First-principles data

Compound  Case  Functional  Remark  Result
amorphous SiO2  one Kr atom, at one cell's bottleneck, in a ring of 8 Si and 8 O atoms, centred 2.05 Å from the nearest atom of the undisturbed glass, closest contact Kr to O 2.69 Å  transition-state theory on r²SCAN+rVV10  not checked against measurements; a learned potential made the glass; may hold only below about 10^5 Pa; uncertain by an order of magnitude or more  log10 permeability coefficient (mol m⁻¹ s⁻¹ Pa⁻¹) for that cell at 25 °C, dilute gas -42.1
organosilicate glass (SiCOH) with two methyl groups to three Si (modelled as Si27C18O45H54)  one Kr atom, at one cell's bottleneck, centred 1.54 Å from the nearest atom of the undisturbed glass, closest contact Kr to H 2.74 Å  transition-state theory on r²SCAN+rVV10  not checked against measurements; the glass is a bond-switching model; uncertain by an order of magnitude or more; a real film may be far more permeable  log10 permeability coefficient (mol m⁻¹ s⁻¹ Pa⁻¹) for that cell at 25 °C, dilute gas -26.2; log10 permeability coefficient (mol m⁻¹ s⁻¹ Pa⁻¹) for that cell at 200 °C, dilute gas -21.7; log10 permeability coefficient (mol m⁻¹ s⁻¹ Pa⁻¹) for that cell at 400 °C, dilute gas -19.4